Simulation summary

- W₂Mo₂GeSi₇ (P4mm), neutral germanium on the molybdenum site (Ge_Mo) (next to 10 Si), 48-atom cell, chemical potentials of the pure elements: GGA-PBEsol formation energy 5.69 eV
- In₄Al₂As₅Sb (P3m1), neutral antimony self-interstitial (Sbᵢ), 36-atom simulation cell: rMS-RPBEl theoretical gap between filled and empty levels 0.000 eV
- Sc₂ZrAl₆ (P6/mmm), neutral aluminum on the zirconium site (Al_Zr), 54-atom simulation cell: DFT-LDA density of states within about 0.4 eV of the Fermi level 0.374 states/eV per atom
- Sn₃Si₅C₃Ge₅ (Pm), neutral silicon monovacancy (V_Si) (site 2 of 5), 32-atom cell, chemical potentials of the pure elements: GGA-PBEsol formation energy 2.26 eV
- La₃Co₂Ga₃ (C2/m): GGA-PBEsol elastic Debye temperature 258.7 K
- MgV₂Cl₆ (C2/m): DFT-LDA (remark: not the ground state; doubtful: it includes the strain energy of another functional's geometry) formation energy -1.65 eV per atom
- ZnO (P3m1), neutral oxygen monovacancy (V_O) (site 2 of 5), 30-atom simulation cell: HSE theoretical widest gap near the Fermi level 2.172 eV, theoretical gap between filled and empty levels 2.172 eV [experiment: undoped ZnO (P63mc): band gap 3.3 eV (298 K)]
- V5Ga3 (I-4m2), neutral V vacancy (next to 6 Ga and 6 V), 32-atom cell: HSEsol density of states within about 0.4 eV of the Fermi level 0.465 states/eV per atom